{"compound": "Ca2MgPt4Sn3", "space_group": "#115", "system": "neutral antisite Sn on the Pt sublattice (site 2 of 3), 30-atom cell, chemical potentials of the pure elements", "method": "SevenNet-0 (machine-learned potential)", "defect formation energy [eV]": 1.16}
{"compound": "Pb4CdS5 (100)", "space_group": "#71", "system": "4.1-Å-thick slab", "method": "DFT (r2SCAN)", "remark": "doubtful: the cells may differ in a second way, such as a distortion that only some of them made, so their differences needn't come from the stated change", "ionization energy [eV]": 5.07}
{"compound": "ZrMoSe4", "system": "Se-site As (next to 2 Mo and 1 Zr) in a sheet, 1 of 24 replaced", "method": "hybrid DFT (HSE06)", "remark": "doubtful: a missing or small moment may come from starting with too little spin, or none", "theoretical widest gap near the Fermi level [eV]": 0.591, "theoretical gap between filled and empty levels [eV]": 0.000}
{"compound": "rhombohedral Al4C3", "space_group": "R-3m", "system": "Mn substituting for Al (site 2 of 2), 1 in 16", "method": "SCAN", "net spin moment of the cell [μB]": 4, "largest spin moment on one atom [μB]": 3.804}
{"compound": "Li4BaBi2 (11-20)", "space_group": "#166", "system": "12.1-Å-thick slab", "method": "DFT (r2SCAN)", "electron affinity [eV]": 2.86}
{"compound": "kesterite Cu2ZnGeS4", "space_group": "I-4", "system": "Nb substituting for Ge, 1 in 4", "method": "TM", "net spin moment of the cell [μB]": 1, "largest spin moment on one atom [μB]": 0.699}
{"compound": "PdAu4Ag4 (110)", "space_group": "#139", "system": "12.2-Å-thick slab", "method": "r2SCAN+SOC", "remark": "doubtful: it includes the strain energy of another functional's geometry", "surface energy [J/m2]": 1.10}
{"compound": "D019 Fe3Ge", "space_group": "#194", "system": "Fe-site Ni, 1 of 18 replaced", "method": "DFT-PBEsol", "density of states within about 0.4 eV of the Fermi level [states/eV per atom]": 0.872, "spin polarisation near the Fermi level [%]": -25.20, "net spin moment of the cell [μB]": 35.13, "largest spin moment on one atom [μB]": 2.149}
{"compound": "MnPt2Zn8", "space_group": "Immm", "system": "(001) surface, 10.5 Å film", "method": "DFT-PBEsol", "remark": "not the ground state", "surface energy [J/m2]": 1.61}
{"compound": "BaNiCu2", "space_group": "R-3m", "system": "Fe substituting for Cu, 1 in 16", "method": "DFT-PBEsol", "density of states within about 0.4 eV of the Fermi level [states/eV per atom]": 0.648, "spin polarisation near the Fermi level [%]": -8.43, "net spin moment of the cell [μB]": 2.851, "largest spin moment on one atom [μB]": 2.463}
{"compound": "WRu3Al2", "system": "thin (110)-oriented layer, slab thickness ca. 8 Å, Miller indices {110} in the underlying cubic lattice, Cu substitution at the outermost Al positions", "method": "DFT-PBEsol", "work function [eV]": 4.92}
{"compound": "Lu3TaO7", "space_group": "#20", "method": "hybrid DFT (HSE06)", "lattice constant a [Å]": 7.465, "lattice constant b [Å]": 10.35, "lattice constant c [Å]": 7.316}